Calculations on a (110)-oriented surface of Tb₂PdAg [Fm3̄m] with r²SCAN yield a surface energy γ of 1.03 J/m^2. With r²SCAN, we obtain for a (100)-oriented surface of CaPdHg₅ [P4/mmm] a vacuum work function of 3.71 eV.